Calculated properties

LaIrAl11 (space group C2/m) by r²SCAN => elastic stiffness C11 183 GPa, elastic stiffness C12 65.7 GPa, elastic stiffness C13 63.4 GPa, elastic stiffness C22 194 GPa, elastic stiffness C23 72.0 GPa, elastic stiffness C33 120 GPa
ZrRhSi (space group Pnma) by r²SCAN => elastic stiffness C44 118 GPa, elastic stiffness C55 112 GPa, elastic stiffness C66 122 GPa
Sr2Pd3GaSi4 (space group P-4m2) by r²SCAN => elastic stiffness C11 161 GPa, elastic stiffness C12 51.1 GPa, elastic stiffness C13 77.1 GPa, elastic stiffness C33 151 GPa, elastic stiffness C44 51.1 GPa, elastic stiffness C66 29.3 GPa
AgMgP2O7 (space group C2) by r²SCAN => elastic stiffness C11 179 GPa, elastic stiffness C12 54.0 GPa, elastic stiffness C13 77.9 GPa, elastic stiffness C22 211 GPa, elastic stiffness C23 109 GPa, elastic stiffness C33 190 GPa
C8H5FO4 (space group P21/m) by r2SCAN+rVV10 => elastic stiffness C11 18.6 GPa, elastic stiffness C12 1.6 GPa, elastic stiffness C13 10.3 GPa, elastic stiffness C22 46.7 GPa, elastic stiffness C23 4.4 GPa, elastic stiffness C33 21.0 GPa
Na2PbI4 (space group Cmmm) by r2SCAN+rVV10 => elastic stiffness C44 7.0 GPa, elastic stiffness C55 10.5 GPa, elastic stiffness C66 6.6 GPa
Pd2Te3 (space group R-3) by r²SCAN => elastic stiffness C11 107 GPa, elastic stiffness C12 56.9 GPa, elastic stiffness C13 39.7 GPa, elastic stiffness C33 63.2 GPa, elastic stiffness C44 19.0 GPa, elastic stiffness C14 0.0 GPa
AgNi2CoF8 (space group Cmmm) by r2SCAN+U => elastic stiffness C44 14.3 GPa, elastic stiffness C55 25.3 GPa, elastic stiffness C66 9.4 GPa
Ti5VMn6 (space group Immm) by r²SCAN => elastic stiffness C44 52.3 GPa, elastic stiffness C55 73.1 GPa, elastic stiffness C66 50.0 GPa
BaNb2Xe5F22 (space group Fmmm) by r²SCAN (remark: elastically unstable) => elastic stiffness C11 21.8 GPa, elastic stiffness C12 12.8 GPa, elastic stiffness C13 15.0 GPa, elastic stiffness C22 25.6 GPa, elastic stiffness C23 11.4 GPa, elastic stiffness C33 35.7 GPa
FeNiIrGa (space group F-43m) by r²SCAN (remark: elastically unstable) => elastic stiffness C11 137 GPa, elastic stiffness C12 248 GPa, elastic stiffness C44 109 GPa
ScAu6Zn6 (space group Immm) by r²SCAN => elastic stiffness C11 136 GPa, elastic stiffness C12 93.6 GPa, elastic stiffness C13 79.6 GPa, elastic stiffness C22 215 GPa, elastic stiffness C23 95.8 GPa, elastic stiffness C33 147 GPa
BaGe(AsO4)2 (space group C2/m) by r²SCAN => elastic stiffness C46 -8.7 GPa
Sr2AgO2F2 (space group I4/mmm) by r²SCAN => elastic stiffness C11 207 GPa, elastic stiffness C12 89.5 GPa, elastic stiffness C13 35.9 GPa, elastic stiffness C33 127 GPa, elastic stiffness C44 27.6 GPa, elastic stiffness C66 59.7 GPa
Y6SnSe3S2 (space group C2/m) by r²SCAN => elastic stiffness C11 173 GPa, elastic stiffness C12 26.7 GPa, elastic stiffness C13 31.6 GPa, elastic stiffness C22 136 GPa, elastic stiffness C23 72.3 GPa, elastic stiffness C33 132 GPa
Hf2Ga2Al3 (space group C2/m) by r²SCAN => elastic stiffness C44 110 GPa, elastic stiffness C55 74.2 GPa, elastic stiffness C66 84.2 GPa, elastic stiffness C15 7.7 GPa, elastic stiffness C25 -2.2 GPa, elastic stiffness C35 -6.4 GPa
Sc2Pd4GaSn (space group R-3m) by r²SCAN => elastic stiffness C11 201 GPa, elastic stiffness C12 115 GPa, elastic stiffness C13 97.0 GPa, elastic stiffness C33 224 GPa, elastic stiffness C44 22.1 GPa, elastic stiffness C14 -15.2 GPa
C4H6Cl4Cu4N4 (space group P2_1/c) by r2SCAN+rVV10 => elastic stiffness C11 45.0 GPa, elastic stiffness C12 26.6 GPa, elastic stiffness C13 24.8 GPa, elastic stiffness C22 47.9 GPa, elastic stiffness C23 28.6 GPa, elastic stiffness C33 50.8 GPa
ScRhGa2 (space group Cmcm) by r²SCAN => elastic stiffness C11 205 GPa, elastic stiffness C12 90.8 GPa, elastic stiffness C13 113 GPa, elastic stiffness C22 188 GPa, elastic stiffness C23 96.1 GPa, elastic stiffness C33 143 GPa
Au3O2(CO3)2 (space group P21/c) by r²SCAN => elastic stiffness C11 58.3 GPa, elastic stiffness C12 41.9 GPa, elastic stiffness C13 58.2 GPa, elastic stiffness C22 92.9 GPa, elastic stiffness C23 49.5 GPa, elastic stiffness C33 95.0 GPa
Y2CuP2O (space group C2/m) by r²SCAN => elastic stiffness C46 -22.7 GPa
Sc5MgZn6 (space group Immm) by r²SCAN => elastic stiffness C11 153 GPa, elastic stiffness C12 63.1 GPa, elastic stiffness C13 16.0 GPa, elastic stiffness C22 112 GPa, elastic stiffness C23 62.1 GPa, elastic stiffness C33 154 GPa
ScHfV2O6 (space group P1) by r2SCAN+U => elastic stiffness C24 5.9 GPa, elastic stiffness C25 -3.5 GPa, elastic stiffness C26 -1.0 GPa, elastic stiffness C34 -5.4 GPa, elastic stiffness C35 -2.2 GPa, elastic stiffness C36 0.2 GPa
LaIrAl (space group Pnma) by r²SCAN => elastic stiffness C44 51.3 GPa, elastic stiffness C55 22.8 GPa, elastic stiffness C66 15.4 GPa